Computed values

Q: What does rev-vdW-DF2//r2SCAN+rVV10 give for a neutral S atom on C's site in bare diamond(001)-2×1 (1.01 nm² supercell) (remark: r2SCAN+rVV10 missed its lab check; a carrier lies partly on the slab's underside; a structure isn't fully relaxed; its electronic state is in doubt; the reference's carrier lies at the surface, so it depends on that one's depth)?
A: The E_seg(9→2), negative = favourable is -5.49 eV.